Computed values

compound	symmetry	case	method	result	observed
BaO4	No. 15	-	OFR2	density of states within about 0.4 eV of the Fermi level 1.054 states/eV per atom	-
CsNaS	No. 194	-	GGA-PBEsol	lowest optical phonon at the zone centre (negative if imaginary) 43.16 cm⁻¹; mean electronic relative permittivity 3.888; mean lattice thermal conductivity at 300 K 1.037 W/(m K); lattice thermal conductivity across the c axis at 300 K 1.208 W/(m K); lattice thermal conductivity along the c axis at 300 K 0.695 W/(m K); mean lattice thermal conductivity at 300 K with a single isotope of each element 1.038 W/(m K)	-
MgTe	No. 216	+2.4% isotropic strain within the (001) plane	r²SCAN	density 3.690 g/cm³; mean distance to the nearest neighbour 2.813 Å; shortest distance from Mg to its first shell of neighbours 2.813 Å; longest distance from Mg to its first shell of neighbours 2.813 Å; strain normal to the (001) plane -3.370 %	unstrained MgTe (phase not stated): density 3.86 g/cm³
Be2Zn3STe4	No. 160	-	HSE06	mean electron mass 0.24 electron masses	-
Ta2PtCu3	No. 166	-	r²SCAN	calculated band gap 0.00 eV	-
Ta2NbVN4	No. 25	-	PBEsol+DMFT	largest lasting moment of a d shell in the paramagnet 0.076 μB; largest instantaneous moment of a d shell 1.681 μB; mass enhancement of the quasiparticles 1.122	-
VTa2N3	No. 155	-	GGA-PBEsol	bulk modulus 357 GPa	-
Al2NP	No. 160	-2.4% isotropic strain within the (0001) plane	rev-vdW-DF2	energy relative to the unstrained cell 12.26 meV/atom; mean in-plane stress, positive in tension -5.166 GPa	-
1T-SiTe2	-	+1.2% isotropic strain within the (0001) plane	r2SCAN+rVV10	lowest optical phonon at the zone centre (negative if imaginary) 79.45 cm⁻¹	-
AgHg2AlSe3S	Cm	-	LDA	energy of formation -0.45 eV per atom	-
BeCu2BrCl3	No. 8	(010) plane strained biaxially by -2.4%, remaining dimensions unchanged	RS-DDH	calculated band gap 4.91 eV	-
HfRu2B2	I4/mmm	-	GGA-PBEsol	lowest optical phonon at the zone centre (negative if imaginary) 123.0 cm⁻¹	-
GeVTe3	No. 148	-	rVV10	lowest optical phonon at the zone centre (negative if imaginary) -119.7 cm⁻¹	-
Cd3Zn3S2Se4	No. 156	uniaxial strain ε = +1.6% along [1-100]	Stillinger-Weber (force field)	volume 24.3 Å³ per atom	-
Ba3SrAu2O4I2	Cm	-	HSE06	calculated band gap 3.43 eV	-
CsRb2Ir3Te6	Cm	-	MACE-MPA-0 (machine-learned potential)	bulk modulus 45 GPa	-